- methylated a-SiO2 representing SiOCH, with surface densities of 2.8 nm⁻² for Si-CH3 and 1.4 nm⁻² for OH, reaction O-H* + SiCl4 → O-SiCl3* + HCl, 1.45 nm² cell: optB88-vdW//r²SCAN+rVV10 (remark: r2SCAN+rVV10 missed its lab check on barriers; one patch of a glass that a learned potential made; the slab may have a lower form) activation barrier (from the adsorbed state) 1.06 eV, transition-state energy (relative to the separated reactants) 0.43 eV